Within PBE0-D3(BJ)//ωB97X-D3(BJ), the gas-phase dissociative ionization e⁻ + SiF2(OtBu) → SiF(OtBu)⁺ + F + 2 e⁻ (remark: not checked against measurements) is found to have a thermodynamic threshold (T = 0 K) of 13.44 eV.
dissociative electron attachment to gas-phase GeF3 yielding GeF2⁻ + F was studied in PBE0-D3(BJ)//ωB97X-D3(BJ) (remark: not checked against measurements), where its thermodynamic threshold (T = 0 K) equals 2.02 eV.
Within ωB97M-V//ωB97X-D3(BJ), loss of neutral SiH3 on electron ionization of gas-phase Rh(SiH3) to leave Rh⁺ and 2 free electrons (remark: not checked against measurements; an atom's spin-orbit lowering may be too small) is found to have a thermodynamic threshold (T = 0 K) of 10.02 eV.
Within CCSD(T)//ωB97X-D3(BJ), the gas-phase dissociative ionization e⁻ + MgHCl → MgH⁺ + Cl + 2 e⁻ (remark: not checked against measurements) is found to have a thermodynamic threshold (T = 0 K) of 11.81 eV.
Within PBE0-D3(BJ)//ωB97X-D3(BJ), electron-induced heterolytic cleavage of gas-phase P(SH) into the P cation and the SH anion (remark: not checked against measurements; a ground state's spin is unsure) is found to have a thermodynamic threshold (T = 0 K) of 11.19 eV.
Within B2GP-PLYP-D3(BJ)//ωB97X-D3(BJ), the gas-phase ion-pair formation e⁻ + 2-C5F8 → C2F5⁺ + CF3CC⁻ + e⁻ (parent molecule: octafluoro-2-pentyne) (remark: not checked against measurements) is found to have a thermodynamic threshold (T = 0 K) of 10.49 eV.
the gas-phase dissociative electron attachment e⁻ + Ru(iPrCp) → Ru⁻ + iPrCp was studied in B2GP-PLYP-D3(BJ)//ωB97X-D3(BJ) (remark: not checked against measurements; an atom's spin-orbit lowering may be too small), where its thermodynamic threshold (T = 0 K) equals 2.60 eV.
the gas-phase ion-pair formation e⁻ + MnMe(CO)4 → MnMe(CO)3⁻ + CO⁺ + e⁻ was studied in r²SCAN-D4//ωB97X-D3(BJ) (remark: not checked against measurements; the double hybrid and the other functionals disagree), where its thermodynamic threshold (T = 0 K) equals 13.46 eV.
the Br⁻ + HfClBr2⁺ ion-pair channel of gas-phase HfClBr3 under electron impact was studied in B2GP-PLYP-D3(BJ)//ωB97X-D3(BJ) (remark: not checked against measurements), where its thermodynamic threshold (T = 0 K) equals 8.97 eV.
Within ωB97M-V//ωB97X-D3(BJ), the gas-phase dissociative ionization e⁻ + GeHEt3 → GeHEt2 + C2H5⁺ + 2 e⁻ (remark: not checked against measurements) is found to have a thermodynamic threshold (T = 0 K) of 11.22 eV.
dissociative ionization of gaseous W(CO)2(N2) to W(CO)(N2)⁺ + CO + 2e⁻ by electron impact was studied in ωB97M-V//ωB97X-D3(BJ) (remark: not checked against measurements), where its thermodynamic threshold (T = 0 K) equals 8.82 eV.
the gas-phase ion-pair formation e⁻ + i-C3F7I → i-C3F7⁺ + I⁻ + e⁻ (parent molecule: heptafluoro-2-iodopropane) was studied in ωB97M-V//ωB97X-D3(BJ) (remark: not checked against measurements), where its thermodynamic threshold (T = 0 K) equals 9.08 eV.
Within B2GP-PLYP-D3(BJ)//ωB97X-D3(BJ), the gas-phase dissociative electron attachment e⁻ + HfCp2Me2 → HfCp2Me + CH3⁻ (remark: not checked against measurements) is found to have a thermodynamic threshold (T = 0 K) of 2.96 eV.
Within B2GP-PLYP-D3(BJ)//ωB97X-D3(BJ), the gas-phase dissociative electron attachment e⁻ + Mo(CO)3(NH3) → Mo(CO)3⁻ + NH3 (remark: not checked against measurements) is found to have a thermodynamic threshold (T = 0 K) of 0.04 eV.
the gas-phase dissociative electron attachment e⁻ + Si2H5(NiPr2) → SiH2(NiPr2) + SiH3⁻ (parent molecule: (diisopropylamino)disilane) was studied in CCSD(T)//ωB97X-D3(BJ) (remark: not checked against measurements), where its thermodynamic threshold (T = 0 K) equals 1.76 eV.
the gas-phase dissociative ionization e⁻ + AlF3(OMe2) → AlF2(OMe2) + F⁺ + 2 e⁻ was studied in B2GP-PLYP-D3(BJ)//ωB97X-D3(BJ) (remark: not checked against measurements), where its thermodynamic threshold (T = 0 K) equals 24.47 eV.
Within r²SCAN-D4//ωB97X-D3(BJ), dissociative electron capture by gaseous CoCl2(C2H4) to give CoCl(C2H4) + Cl⁻ (remark: not checked against measurements) is found to have a thermodynamic threshold (T = 0 K) of -0.73 eV.
gas-phase dissociative attachment (e + TaO(NH2)3 → NH2 + TaO(NH2)2⁻) was studied in CCSD(T)//ωB97X-D3(BJ) (remark: not checked against measurements), where its thermodynamic threshold (T = 0 K) equals 3.50 eV.
the gas-phase dissociative ionization e⁻ + SiF2(NEtMe) → SiF(NEtMe)⁺ + F + 2 e⁻ was studied in CCSD(T)//ωB97X-D3(BJ) (remark: not checked against measurements), where its thermodynamic threshold (T = 0 K) equals 13.22 eV.
Within CCSD(T)//ωB97X-D3(BJ), electron-induced heterolytic cleavage of gas-phase Cr(OH) into the Cr cation and the OH anion (remark: not checked against measurements) is found to have a thermodynamic threshold (T = 0 K) of 8.76 eV.
SiH2⁻ formation from gaseous Si2H5 by electron-induced dipolar dissociation with loss of SiH3⁺ was studied in r²SCAN-D4//ωB97X-D3(BJ) (remark: not checked against measurements), where its thermodynamic threshold (T = 0 K) equals 9.61 eV.
the gas-phase dissociative ionization e⁻ + YMe → Y⁺ + CH3 + 2 e⁻ was studied in ωB97M-V//ωB97X-D3(BJ) (remark: not checked against measurements; a ground state's spin is unsure; spin-contaminated), where its thermodynamic threshold (T = 0 K) equals 9.00 eV.
Within PBE0-D3(BJ)//ωB97X-D3(BJ), the gas-phase ion-pair formation e⁻ + iPr → CMe2⁺ + H⁻ + e⁻ (parent molecule: isopropyl radical) (remark: not checked against measurements) is found to have a thermodynamic threshold (T = 0 K) of 11.22 eV.
Within PBE0-D3(BJ)//ωB97X-D3(BJ), the gas-phase dissociative ionization e⁻ + SnH3Et → SnH3 + C2H5⁺ + 2 e⁻ (remark: not checked against measurements) is found to have a thermodynamic threshold (T = 0 K) of 10.79 eV.
dissociative electron capture by gaseous RhF3 to give RhF2 + F⁻ was studied in r²SCAN-D4//ωB97X-D3(BJ) (remark: not checked against measurements), where its thermodynamic threshold (T = 0 K) equals -0.19 eV.
the Br⁻ + GeO⁺ ion-pair channel of gas-phase GeOBr under electron impact was studied in B2GP-PLYP-D3(BJ)//ωB97X-D3(BJ) (remark: not checked against measurements), where its thermodynamic threshold (T = 0 K) equals 8.41 eV.
Within B2GP-PLYP-D3(BJ)//ωB97X-D3(BJ), the gas-phase dissociative ionization e⁻ + SnMe3(OCH2CF3) → SnMe3⁺ + OCH2CF3 + 2 e⁻ (remark: not checked against measurements) is found to have a thermodynamic threshold (T = 0 K) of 10.10 eV.
the gas-phase dissociative electron attachment e⁻ + Si(nPr)(OMe) → Si(OMe) + nPr⁻ was studied in ωB97M-V//ωB97X-D3(BJ) (remark: not checked against measurements), where its thermodynamic threshold (T = 0 K) equals 3.10 eV.
the gas-phase dissociative electron attachment e⁻ + IrCl2Br → IrCl2 + Br⁻ was studied in B2GP-PLYP-D3(BJ)//ωB97X-D3(BJ) (remark: not checked against measurements), where its thermodynamic threshold (T = 0 K) equals -1.13 eV.
Within r²SCAN-D4//ωB97X-D3(BJ), the gas-phase dissociative electron attachment e⁻ + SbMe2(NHMe) → SbMe2⁻ + NHMe (remark: not checked against measurements) is found to have a thermodynamic threshold (T = 0 K) of 1.50 eV.
the gas-phase dissociative ionization e⁻ + AsH2(NEt2) → AsH2⁺ + NEt2 + 2 e⁻ was studied in B2GP-PLYP-D3(BJ)//ωB97X-D3(BJ) (remark: not checked against measurements), where its thermodynamic threshold (T = 0 K) equals 11.57 eV.
the gas-phase dissociative ionization e⁻ + ZrCl(OH)3 → Zr(OH)3⁺ + Cl + 2 e⁻ was studied in PBE0-D3(BJ)//ωB97X-D3(BJ) (remark: not checked against measurements), where its thermodynamic threshold (T = 0 K) equals 11.42 eV.